Calculated properties

[WC] Al3Te2Se2 (space group No. 12), biaxially strained by +0.75% in the (100) plane: V/N = 23.8 Å3/atom